Calculated properties

Li₃U₂HfS₆ in C2/m by r²SCAN -> heat of formation -1.71 eV/atom